Formula; Space group; Case; Functional; Remark; Result; measured
Sr2IrPt3Ge4; No. 21; Ba-for-Sr substitution, substituted fraction x = 1/6; DFT-r2SCAN; -; substitution energy 0.4 eV; -
As3SbSe2Te4; No. 8; -; DFT (LDA); doubtful: the gap is so narrow that the bands may be crossed or inverted; computed energy gap 0.1 eV; -
magnesium germanium phosphide; No. 115; -; B1WC; -; "computed widest band gap in the vicinity of the Fermi level 1.079 eV; computed electronic gap between occupied and empty levels 1.079 eV"; MgGeP2 (sphalerite, F-43m): band gap 2.0 eV
Hf3S5Te; No. 146; -; PET-OMat-S+D3(BJ) (machine-learned potential); -; mean atomic volume 23 A^3/atom; -
B2 BeCu(110) slab; -; film 3.8 angstroms in thickness; DFT-r2SCAN; -; E_vac − E_F 4.9 eV; -
ε1-copper germanide(001) slab; No. 59; film 9.0 angstroms in thickness; DFT-HSE06; -; computed energy gap 0.0 eV; -
RuNi2Cu2Al5; No. 38; -; optB88-vdW; doubtful: it includes the strain energy of another functional's geometry; ΔE_f -0.5 eV/atom; -
Y5Ru2Au; No. 69; neutral Y antisite on the Ru site (site 2 of 2), 32-atom supercell, elemental reference states; SevenNet-0 (machine-learned potential); -; defect formation enthalpy ΔH_f 1.9 eV; -
NbMo3Co4Si4; No. 6; -; DFT-r2SCAN; -; mean atomic volume 13 A^3/atom; -
TlLaInCuCl6; R3; -; DFT-HSE06; doubtful: it includes the strain energy of another functional's geometry; excess enthalpy over a mechanical mixture of R3 TlLaIn2Cl6 and R3 TlLaCu2Cl6 69.53 meV/atom; -
TaPt2S2Se4; No. 8; sheet, 1 ML; rVV10; doubtful: the k-mesh, or the interpolation on it, may be too coarse; DOS within ~0.2 eV of E_F 0.632 states/eV per atom; -
Tl4InBr5(110) slab; No. 87; film 7.3 angstroms in thickness; DFT-r2SCAN; -; surface energy γ 0.1 J m⁻²; -